OFR2 run on YAgAl (P-6m2), neutral Y vacancy (site 1 of 2), 36-atom cell (remark: doubtful: a label or description may not fit the structure that was computed) finished: N(E) within ~0.4 eV of E_F = 0.582 states/eV per atom
GGA-PBEsol run on Al₄CoRh₃ (P4/mmm) finished: N(E) within ~0.4 eV of E_F = 0.328 states/eV per atom, spin polarization near the Fermi level = 6.68 %, maximum local spin moment = 0.326 μ_B
r2SCAN+D3(BJ) run on (0 1 0) PtZnLa₂O₆ surface (P2₁/c), d_slab = 11.4 Å finished: conduction band minimum below the vacuum level = 4.59 eV
HSE run on (1 0 0) Pd₄PtNb surface (Cmmm), d_slab = 5.9 Å (remark: doubtful: it includes the strain energy of another functional's geometry) finished: specific surface energy = 1.97 J/m^2